First-principles data

* Mo (Im-3m), freestanding nanowire (growth direction [111], diameter 0.86 nm), 10 atoms per unit cell, T = 300 K, transport along the wire axis: RPBE on rescaled r2SCAN geometries (remark: not checked against measurements; functionals differ widely on its moments; the k-mesh may miscount a channel) ballistic conductance (Fermi level shifted by -0.2 eV) 9.17 G₀, ballistic conductance (Fermi level shifted by -0.1 eV) 9.15 G₀, ballistic conductance (Fermi level shifted by +0.1 eV) 11.6 G₀, ballistic conductance (Fermi level shifted by +0.2 eV) 14.3 G₀
* CuAl2 (I4/mcm), freestanding nanowire (growth direction [100], diameter 1.35 nm), 60 atoms per unit cell, composition Al40Cu20, T = 300 K, transport along the wire axis: r²SCAN (remark: not checked against measurements; partly reconstructed from the ideal cut; the k-mesh may miscount a channel) ballistic conductance 7.86 G₀, ballistic conductance per cross-sectional area 0.424 ×10¹⁵ S/m², ratio to the bulk's ballistic conductance per area 0.457, ratio to the bulk's conductivity (at the same constant relaxation time) 0.229
* WC (P-6m2), freestanding nanowire (growth direction [2-1-10], diameter 0.43 nm), 4 atoms per unit cell, composition W2C2, T = 300 K, transport along the wire axis: RPBE on rescaled r2SCAN geometries (remark: not checked against measurements; partly reconstructed from the ideal cut) ballistic conductance 2.99 G₀, ballistic conductance per cross-sectional area 1.59 ×10¹⁵ S/m², ratio to the bulk's ballistic conductance per area 5.79, ratio to the bulk's conductivity (at the same constant relaxation time) 7.60
* TiAl (P4/mmm), freestanding nanowire (growth direction [001], diameter 0.95 nm), indices of the four-atom cell, 18 atoms per repeat, as Al9Ti9, 300 K, current along the wire: r²SCAN (remark: not checked against measurements; magnetic here, unlike the bulk, perhaps spuriously; a lower magnetic state may have been missed) ballistic conductance 2.76 G₀, ballistic conductance per cross-sectional area 0.301 ×10¹⁵ S/m², ratio to the bulk's ballistic conductance per area 0.423, ratio to the bulk's conductivity (at the same constant relaxation time) 0.247, share of the ballistic conductance in the majority spin channel 37 %
* Os (P6_3/mmc), freestanding nanowire (growth direction [2-1-10], diameter 2.12 nm), 69 atoms per unit cell, T = 300 K, transport along the wire axis: RPBE on rescaled r2SCAN geometries (remark: not checked against measurements; the k-mesh may miscount a channel) ballistic conductance 55.1 G₀, ballistic conductance per cross-sectional area 1.19 ×10¹⁵ S/m², ratio to the bulk's ballistic conductance per area 1.02, ratio to the bulk's conductivity (at the same constant relaxation time) 0.736
* TiSi2 (Fddd), freestanding nanowire (growth direction [100], diameter 0.75 nm), a < b < c setting, 15 atoms per wire unit cell, composition Ti5Si10, T = 300 K, transport along the wire axis: PBEsol on rescaled r2SCAN geometries (remark: not checked against measurements; partly reconstructed from the ideal cut) ballistic conductance (Fermi level shifted by -0.2 eV) 2.31 G₀, ballistic conductance (Fermi level shifted by -0.1 eV) 2.56 G₀, ballistic conductance (Fermi level shifted by +0.1 eV) 1.30 G₀, ballistic conductance (Fermi level shifted by +0.2 eV) 1.47 G₀
* TiN (Fm-3m), freestanding nanowire (growth direction [111], diameter 0.94 nm), 54 atoms per unit cell, composition Ti27N27, T = 300 K, transport along the wire axis: r²SCAN (remark: not checked against measurements; magnetic here, unlike the bulk, perhaps spuriously; functionals differ widely on its moments; the k-mesh may miscount a channel) ballistic conductance 1.78 G₀, ballistic conductance per cross-sectional area 0.197 ×10¹⁵ S/m², ratio to the bulk's ballistic conductance per area 0.149, ratio to the bulk's conductivity (at the same constant relaxation time) 0.0391, share of the ballistic conductance in the majority spin channel 51 %
* W (Im-3m), freestanding nanowire (growth direction [100], diameter 1.27 nm), 25 atoms per unit cell, T = 300 K, transport along the wire axis: PBEsol + non-self-consistent spin-orbit coupling on rescaled r2SCAN geometries (remark: not checked against measurements) ballistic conductance (Fermi level shifted by -0.2 eV) 14.1 G₀, ballistic conductance (Fermi level shifted by -0.1 eV) 17.4 G₀, ballistic conductance (Fermi level shifted by +0.1 eV) 14.7 G₀, ballistic conductance (Fermi level shifted by +0.2 eV) 13.1 G₀
* WSi2 (I4/mmm), freestanding nanowire (growth direction [110], diameter 0.82 nm), 18 atoms per unit cell, composition W6Si12, T = 300 K, transport along the wire axis: PBEsol + non-self-consistent spin-orbit coupling on rescaled r2SCAN geometries (remark: not checked against measurements; partly reconstructed from the ideal cut) ballistic conductance (Fermi level shifted by -0.2 eV) 3.50 G₀, ballistic conductance (Fermi level shifted by -0.1 eV) 2.17 G₀, ballistic conductance (Fermi level shifted by +0.1 eV) 3.24 G₀, ballistic conductance (Fermi level shifted by +0.2 eV) 4.41 G₀
* TiSi (Pnma), freestanding nanowire (growth direction [001], diameter 0.48 nm), 6 atoms per unit cell, composition Ti3Si3, T = 300 K, transport along the wire axis: r²SCAN (remark: not checked against measurements; partly reconstructed from the ideal cut; magnetic here, unlike the bulk, perhaps spuriously; functionals differ widely on its moments) ballistic conductance 1.00 G₀, ballistic conductance per cross-sectional area 0.439 ×10¹⁵ S/m², ratio to the bulk's ballistic conductance per area 1.89, ratio to the bulk's conductivity (at the same constant relaxation time) 2.41, share of the ballistic conductance in the majority spin channel 50 %
* Al3Sc (Pm-3m), freestanding nanowire (growth direction [111], diameter 0.61 nm), 12 atoms per unit cell, composition Al9Sc3, T = 300 K, transport along the wire axis: PBEsol on rescaled r2SCAN geometries (remark: not checked against measurements; functionals differ widely on its moments) ballistic conductance 2.08 G₀, ballistic conductance per cross-sectional area 0.560 ×10¹⁵ S/m², ratio to the bulk's ballistic conductance per area 1.02, ratio to the bulk's conductivity (at the same constant relaxation time) 0.490, share of the ballistic conductance in the majority spin channel 26 %
* VSi2 (P6_222), freestanding nanowire (growth direction [2-1-10], diameter 0.65 nm), 12 atoms per unit cell, composition V4Si8, T = 300 K, transport along the wire axis: RPBE on rescaled r2SCAN geometries (remark: not checked against measurements; partly reconstructed from the ideal cut; functionals differ widely on its moments) ballistic conductance 1.81 G₀, ballistic conductance per cross-sectional area 0.414 ×10¹⁵ S/m², ratio to the bulk's ballistic conductance per area 0.994, ratio to the bulk's conductivity (at the same constant relaxation time) 1.39, share of the ballistic conductance in the better-conducting spin channel 56 %
* MoSi2 (I4/mmm), free-standing 0.82 nm diameter [110] nanowire, 18 atoms per repeat, as Mo6Si12, 300 K, current along the wire: PBEsol + non-self-consistent spin-orbit coupling on rescaled r2SCAN geometries (remark: not checked against measurements; functionals differ widely on its moments; its moments gain little, and may vanish with more k-points) ballistic conductance 4.97 G₀, ballistic conductance per cross-sectional area 0.729 ×10¹⁵ S/m², ratio to the bulk's ballistic conductance per area 6.02, ratio to the bulk's conductivity (at the same constant relaxation time) 3.90
* Ta (Im-3m), free-standing 0.98 nm diameter [111] nanowire, 12 atoms per repeat, 300 K, current along the wire: PBEsol on rescaled r2SCAN geometries (remark: not checked against measurements; functionals differ widely on its moments) ballistic conductance (Fermi level shifted by -0.2 eV) 8.50 G₀, ballistic conductance (Fermi level shifted by -0.1 eV) 10.4 G₀, ballistic conductance (Fermi level shifted by +0.1 eV) 10.2 G₀, ballistic conductance (Fermi level shifted by +0.2 eV) 9.12 G₀
* Mo3Al (Pm-3n), freestanding nanowire (growth direction [100], diameter 0.48 nm), 6 atoms per unit cell, composition Al2Mo4, T = 300 K, transport along the wire axis: r²SCAN (remark: not checked against measurements) ballistic conductance 3.98 G₀, ballistic conductance per cross-sectional area 1.68 ×10¹⁵ S/m², ratio to the bulk's ballistic conductance per area 2.92, ratio to the bulk's conductivity (at the same constant relaxation time) 4.83
* IrAl (Pm-3m), free-standing 1.85 nm diameter [100] nanowire, 60 atoms per repeat, as Al30Ir30, 300 K, current along the wire: PBEsol + non-self-consistent spin-orbit coupling on rescaled r2SCAN geometries (remark: not checked against measurements; the k-mesh may miscount a channel) ballistic conductance (Fermi level shifted by -0.2 eV) 23.5 G₀, ballistic conductance (Fermi level shifted by -0.1 eV) 22.5 G₀, ballistic conductance (Fermi level shifted by +0.1 eV) 21.1 G₀, ballistic conductance (Fermi level shifted by +0.2 eV) 19.0 G₀